DFT results

When trigonal AcAlN2(01-12) (No. 152) is calculated with r²SCAN+rVV10, the surface energy per unit area is 1.8 J/m².
When orthorhombic NaGe3P3 (No. 26) is calculated with DFT-r2SCAN, the magnetization M is 0.0 μB per atom.
When Hg2Cd3Cl10 (R-3m) is calculated with r²SCAN+rVV10, the formation energy from the elements is -1.2 eV atom⁻¹.
When GaAs–40% GaP solid solution with 10^15.4 cm⁻³ Be doping, grown at 600 °C (anion share 0.7) is calculated with VASP (PBEsol), the log10 of the free hole concentration p in cm⁻³ is 15.40, the log10 of the solid solubility limit in atoms/cm³ is 20.24 and the μ − μ_sat is -1.19 eV.
When the (001) surface of Ti2Ge2SbS (P4/nmm) is calculated with DFT-r2SCAN, the WF is 5.2 eV.
We ran r²SCAN+rVV10 on cubic Rb4H3Cl (No. 229) and found that its volume is 25 Å³ per atom.
We ran VASP (PBEsol) on GaP, doped with 10^18.8 cm⁻³ Zn, grown at 900 °C with anion share 0 and found that its log10 of the free hole concentration p in cm⁻³ is 18.80, its acceptor depth is 0.0404 eV, its log10 of the compensating charge concentration in cm⁻³ is 12.41 and its μ − μ_sat is -0.404 eV.
When tetragonal CaFeIrSi2(001) (No. 119) (spin-paired calculation) is calculated with DFT-r2SCAN, the WF is 1.9 eV.
We ran DFT-r2SCAN on tetragonal DyNi2B2 (No. 139) and found that its formation energy from the elements is -0.5 eV atom⁻¹.
When Ca2Pd3Ge (R-3m) is calculated with DFT-r2SCAN, the crystallographic density Dx is 6.99 g/cm^3, the energy relative to the most stable decomposition products is -24 meV per atom, the cohesive energy is 4.20 eV atom⁻¹ and the electronic DOS g(EF) is 0.27 per eV per atom.
We ran DFT-PBE on the (210) surface of CsCl-type LaTl (Pm-3m) and found that its WF is 3.1 eV.
We ran TASK on cubic Cs2ThCl6 (No. 225) and found that its theoretical TASK lowest direct band gap minus fundamental band gap is 0.00 eV.
We ran DFT-r2SCAN on rhombohedral ScB6S4 (No. 148) and found that its volume is 13 Å³ per atom.
When hexagonal Ba3NiCuGe (No. 186) is calculated with the learned potential PET-OMATPES, at its own relaxed structure and not DFT's, the equilibrium volume predicted by a machine-learned interatomic potential is 30.28 Å³ per atom, the formation energy ΔEf with structures relaxed and evaluated by a machine-learned interatomic potential is -0.303 eV atom⁻¹ and the energy relative to competing phases from a machine-learning potential at its own optimized geometries is 87 meV per atom.
When orthorhombic LaPt(111) (No. 63) is calculated with DFT-PBE, the WF is 3.0 eV.
When trigonal PbO2(0001) (No. 164) is calculated with r²SCAN+rVV10, the surface energy per unit area is 0.2 J/m².
When orthorhombic V3GaN (No. 63) is calculated with DFT-r2SCAN, the volume is 12 Å³ per atom.
When tetragonal BaPt2Ag2(112) (No. 139) is calculated with DFT-PBE, the surface energy per unit area is 0.7 J/m².
When monoclinic Pt2O3F2 (No. 15) is calculated with DFT-r2SCAN, the volume is 11 Å³ per atom.
We ran DFT-r2SCAN on monoclinic Mo2N3 (No. 12) and found that its formation energy from the elements is -0.5 eV atom⁻¹.
When Si: silicon with 1 B and 1 F added, and 3 Si removed, in charge state −1, structure 04f937 is calculated with our DFT code (PBEsol), the energy difference ΔE with respect to the starting configuration is -0.13 eV.
When cubic MgNi2 (No. 227) is calculated with DFT-r2SCAN, the crystallographic density Dx is 6.14 g/cm^3, the energy relative to the most stable decomposition products is -62 meV per atom, the cohesive energy is 3.83 eV atom⁻¹ and the electronic DOS g(EF) is 0.80 per eV per atom.
When 10^18.92 cm⁻³ Na-doped SnSe from growth at 450 °C and anion share 1 is calculated with our DFT code (r²SCAN), the log10 of the free hole concentration p in cm⁻³ is 19.89, the log10 of the compensating charge concentration in cm⁻³ is 13.13, the log10 of the solid solubility limit in atoms/cm³ is 20.29 and the μ − μ_sat is -0.293 eV.
We ran DD-RSH-CAM, with the vacuum from r²SCAN+rVV10 on the (0001) surface of KAs4O6Cl (P6/mmm) and found that its ionization energy (IE) calculated with the DD-RSH-CAM hybrid functional is 7.85 eV and its electron affinity χ calculated with DD-RSH-CAM is 2.00 eV.